Computed values

Ca5Ge2As6 (Pbam); r2SCAN meta-GGA; E_f -1.02 eV atom⁻¹
LaNi2Sn (Pmma); r2SCAN meta-GGA; NN Ni–Ni separation 2.54 Å; nearest-neighbour Ni–Sn distance 2.58 Å; nearest-neighbour La–Ni distance 2.70 Å